{"compound": "GdYO₃", "space_group": "Pnma", "method": "r2SCAN meta-GGA", "EFG V_zz (Y) [×10²¹ V/m²]": -13.0, "Y-site field-gradient asymmetry parameter": 0.81, "EFG V_zz (Gd) [×10²¹ V/m²]": 20.8, "Gd-site field-gradient asymmetry parameter": 0.60, "magnitude of e²qQ/h at the Gd site [MHz]": 639, "Gd NQR frequency ν_NQR (highest line) [MHz]": 338}
{"compound": "RbBaCrS4", "space_group": "P21/m", "method": "r2SCAN+rVV10", "formation energy [eV per atom]": -1.4}
{"compound": "Ir₂In₅", "space_group": "C2/c", "method": "r2SCAN meta-GGA", "elastic stiffness C44 [GPa]": 53.0, "elastic stiffness C55 [GPa]": 57.1, "elastic stiffness C66 [GPa]": 29.4, "elastic stiffness C15 [GPa]": 3.4, "elastic stiffness C25 [GPa]": 4.6, "elastic stiffness C35 [GPa]": 36.8}
{"compound": "SrAg₃In₃", "space_group": "Pmmn", "method": "r2SCAN meta-GGA", "formation energy [eV per atom]": -0.3}
{"compound": "Pb₃Se₂I₂", "space_group": "C2/m", "method": "r2SCAN+rVV10", "Pb–Se nearest-neighbor distance [Å]": 2.90, "Pb–I nearest-neighbor distance [Å]": 3.23}
{"compound": "Rb₂CrCl₄", "space_group": "I4/mmm", "method": "r2SCAN+U+rVV10", "bulk/shear modulus ratio": 2.59, "longitudinal wave velocity [km/s]": 3.53, "transverse speed of sound [km/s]": 1.78, "average sound velocity [km/s]": 2.00, "Debye temperature T_D [K]": 195, "lower limit of lattice thermal conductivity [W/m-K]": 0.43}
{"compound": "C₁₁H₁₅BF₂", "space_group": "P1̄", "method": "r2SCAN+rVV10", "elastic stiffness C24 [GPa]": 2.0, "elastic stiffness C25 [GPa]": -1.0, "elastic stiffness C26 [GPa]": 2.1, "elastic stiffness C34 [GPa]": 2.0, "elastic stiffness C35 [GPa]": -1.7, "elastic stiffness C36 [GPa]": -2.7}
{"compound": "CuTiS₃", "space_group": "Pnma", "method": "r2SCAN meta-GGA", "unscreened plasma frequency [eV]": 2.33, "rms electron group velocity at E_F [×10⁵ m/s]": 2.74, "product of electrical resistivity ρ and carrier mean free path λ [×10⁻¹⁶ Ω m²]": 25.8, "smallest principal plasma frequency [eV]": 1.43, "plasma frequency along the direction where it is highest [eV]": 3.46, "electrical resistivity times electron mean free path (ρ·λ) for transport along the best axis [×10⁻¹⁶ Ω m²]": 12.1}